First-principles data

## hydroxylated m-ZrO2(-111) at a bridging OH coverage of 4.5 nm⁻², surface Zr atom (bonded to 7 O, and to O of the adsorbate; 1.2 Å below the adsorbate-free surface's top heavy atom) beside intact adsorbed CoCp(CO)2, coverage 0.75 per nm²
r²SCAN+rVV10 results
minimum Zr–O bond length: 2.09 Å
longest Zr–O bond: 2.42 Å
surface–adsorbate Zr–O bond length: 2.68 Å